{"formula": "Ca3InSn3", "sg": "C2/m, #12", "xc": "DFT (r2SCAN)", "ρλ along the worst axis [×10⁻¹⁶ Ω m²]": 66.9}
{"formula": "Ti6PtGa5", "sg": "Immm, #71", "xc": "DFT (r2SCAN)", "ρλ along the worst axis [×10⁻¹⁶ Ω m²]": 28.4}
{"formula": "ScCo4Ga3", "sg": "P4/mmm, #123", "xc": "DFT (r2SCAN)", "ρλ along the worst axis [×10⁻¹⁶ Ω m²]": 39.9}
{"formula": "Ni8Ge2Si", "sg": "C2/m, #12", "xc": "DFT (r2SCAN)", "ρλ along the worst axis [×10⁻¹⁶ Ω m²]": 13.5}
{"formula": "Mo2Ni9Zn", "sg": "P4/mmm, #123", "xc": "DFT (r2SCAN)", "ρλ along the worst axis [×10⁻¹⁶ Ω m²]": 25.6, "transport spin polarization Pt [%]": 24}
{"formula": "MnZnGa2", "sg": "P4/mmm, #123", "xc": "DFT (r2SCAN)", "ρλ along the worst axis [×10⁻¹⁶ Ω m²]": 15.3}
{"formula": "Sc3Zr2TaN6", "sg": "C2/m, #12", "xc": "DFT (r2SCAN)", "ρλ along the worst axis [×10⁻¹⁶ Ω m²]": 13.1}
{"formula": "Ni3Pd3Ge2Si", "sg": "P-62m, #189", "xc": "DFT (r2SCAN)", "ρλ along the worst axis [×10⁻¹⁶ Ω m²]": 19.8}
{"formula": "YInSn2", "sg": "P4/mmm, #123", "xc": "DFT (r2SCAN)", "ρλ along the worst axis [×10⁻¹⁶ Ω m²]": 11.8}
{"formula": "PtVS2", "sg": "R-3m, #166", "xc": "DFT (r2SCAN)", "ρλ along the worst axis [×10⁻¹⁶ Ω m²]": 37.3}
{"formula": "YSc2Rh", "sg": "Immm, #71", "xc": "DFT (r2SCAN)", "ρλ along the worst axis [×10⁻¹⁶ Ω m²]": 16.8}
{"formula": "La5Ru2Ag2", "sg": "Cmce", "xc": "DFT (r2SCAN)", "ρλ along the worst axis [×10⁻¹⁶ Ω m²]": 51.4}